Calculated properties

Ti2NbO3 (space group P4/mmm) was studied in r2SCAN, where its largest atomic moment equals 0.08 μB, its magnetisation equals 0.05 T, its size of the spin polarisation at Fermi level equals 9 % and its lead of parallel spins over the best other order equals 0.6 meV per magnetic atom. RhMnNa2P2 (space group #129) was studied in r2SCAN, where its largest atomic moment equals 3.74 μB, its magnetisation equals 0.00 T, its size of the spin polarisation at Fermi level equals 0.0 % and its lead of parallel spins over the best other order equals -494 meV per magnetic atom. Cu3Cl4 (space group #121) was studied in r²SCAN+rVV10 (remark: the magnetic order is undecided), where its largest atomic moment equals 0.25 μB, its magnetisation equals 0.08 T, its size of the spin polarisation at Fermi level equals 81 % and its lead of parallel spins over the best other order equals 3.6 meV per magnetic atom. Pt2Ag2O7 (space group #227) was studied in r2SCAN, where its net moment equals 0.09 μB/atom.